Computed values

Within PET-MAD-S 1.6 (machine-learned potential), the (100) surface of W6Mo [I4/mmm] (7.9 Å film) is found to have a surface energy of 4.17 J/m2.
Within PET-OMAD-S (machine-learned potential), Mg6Pd5Sn (010) [Immm, no. 71] (10.0 Å slab) is found to have a surface energy of 1.07 J/m2.
Within DFT-PBEsol, Sr2ZnSb2 (100) [Cmc2_1, no. 36] (4.6 Å slab) is found to have a surface energy of 0.68 J/m2.
Within DFT-HSE06, YCoAl2 (001) [Cmcm, no. 63] (7.0 Å slab) (remark: doubtful: it includes the strain energy of another functional's geometry) is found to have a surface energy of 1.66 J/m2.